When Al1 As2 K3 in P-1 is calculated with r²SCAN+rVV10 shifted to the HSE06 gap, the n (λ = 589 nm, E at 22° to c) is 2.60, the RI at 589 nm (vibration direction 27° from b) is 2.75 and the refractive index at 589 nm in a direction 29° from the a axis is 3.01. We ran r2SCAN on Ca1 P3 in C2/m and found that its stiffness coefficient c11 is 120 GPa, its stiffness coefficient c12 is 18.1 GPa, its stiffness coefficient c13 is 27.4 GPa, its stiffness coefficient c22 is 134 GPa, its stiffness coefficient c23 is 32.6 GPa and its stiffness coefficient c33 is 106 GPa. When Hf1 Mn1 O8 Sb2 in Cmmm is calculated with r²SCAN+U, the absolute value of the spin moment μ_S at the Mn site (SOC included) is 4.22 Bohr magnetons. We ran r2SCAN on francisite-type YCu3O2(SeO3)2Cl and found that its stiffness coefficient c11 is 147 GPa, its stiffness coefficient c12 is 76.5 GPa, its stiffness coefficient c13 is 70.5 GPa, its stiffness coefficient c22 is 156 GPa, its stiffness coefficient c23 is 60.8 GPa and its stiffness coefficient c33 is 133 GPa. We ran r²SCAN+rVV10 on C40H24N2Ni2O10 in P-1 and found that its N-site V_zz is -6.24 ×10²¹ V/m², its EFG asymmetry parameter η at the N site is 0.20, its unsigned quadrupole coupling constant (QCC) of N is 3.08 MHz, its highest-frequency N NQR line is 2.47 MHz, its Ni-site V_zz is 7.10 ×10²¹ V/m² and its EFG asymmetry parameter η at the Ni site is 0.13. We ran r2SCAN on orthorhombic perovskite PrRuO3 and found that its total moment (4f moments not included) is 0.00 μB per formula unit. We ran GW (G0W0@r²SCAN) on Mg2TaN3 in C2/m and found that its calculated direct band gap is 2.69 eV, its VBM quasiparticle weight Z is 0.77, its CBM quasiparticle weight Z is 0.80, its calculated band gap with SOC is 2.29 eV and its calculated minimum direct band gap with spin-orbit coupling is 2.69 eV. We ran r²SCAN+rVV10 on O1 Tl2 in R-3m and found that its E_form is -0.68 eV per atom. As measured, it has a formation enthalpy of -178.7 kJ/mol (298 K). We ran r2SCAN on C1 La2 Mg1 Y1 in P4/mmm and found that its imaginary part of the interband dielectric function at 3 eV is 6.5 and its imaginary part of the interband dielectric function at 5 eV is 4.8. When Ge5 Rh3 Sc2 in Cmc21 is calculated with r2SCAN, the average Bader volume per Sc atom is 11.1 Å3, the average Bader volume per Rh atom is 19.3 Å3 and the average Bader volume per Ge atom is 16.9 Å3. When Mg2 Rh3 Zr2 in R-3m is calculated with r2SCAN, the Zr–Rh nearest-neighbor distance is 2.66 Å and the Mg–Rh nearest-neighbor distance is 2.70 Å. When Cr3 Mn1 in P4/mmm is calculated with r²SCAN + SOC, the magnetocrystalline anisotropy K is -0.056 MJ/m³, the MAE is -0.0047 meV per magnetic atom and the spin part of the magnetisation is 0.19 T. We ran r²SCAN + SOC on Heusler Rh2MnSn in Fm-3m and found that its orbital magnetic moment of rhodium with spins along the a axis is 0.018 Bohr magnetons and its orbital magnetic moment of manganese with spins along the a axis is 0.016 Bohr magnetons. When B4 O14 Pb8 in Aea2 is calculated with r2SCAN, the B–O nearest-neighbor distance is 1.36 Å and the Pb–O nearest-neighbor distance is 2.21 Å. We ran r2SCAN on Pd1 Pt1 Rh1 Sc1 in Pmmm and found that its calculated band gap with SOC is 0.00 eV. We ran r²SCAN+rVV10 on C19H14Cl2N2O in P-1 and found that its electron band mass is 8.50 m₀.